{"compound": "AlAu₁₁Ca", "space_group": "C2/m, monoclinic", "method": "r²SCAN", "colour parameter L*": 85, "color coordinate a*": 0.00, "CIELAB yellow-blue coordinate b*": 13, "chroma C*": 13}
{"compound": "CoP₄O₁₂", "space_group": "P-1, triclinic", "method": "r2SCAN+U", "electron mass 21° off the [111] direction [m_0]": 2.2, "electron mass 35° off the [1−1−1] direction [m_0]": 15}
{"compound": "AlMoV₆", "space_group": "Pm-3, cubic", "method": "r²SCAN", "Fermi-level DOS projected onto V 3d orbitals (per eV per V atom)": 1.02, "Fermi-level DOS projected onto Mo 4d orbitals (per eV per Mo atom)": 0.43, "Fermi-level DOS projected onto Al 3p orbitals (per eV per Al atom)": 0.10}
{"compound": "Fr2LiTmAt6", "space_group": "Fm-3m", "method": "r2SCAN+rVV10 shifted to the HSE06 gap", "threshold energy for direct absorption of 10 per micrometer [eV]": 3.77, "direct absorption coefficient at 589 nm [per μm]": 0.00, "ideal solar cell efficiency for a 0.5 μm thick absorber with direct absorption only [%]": 1.0}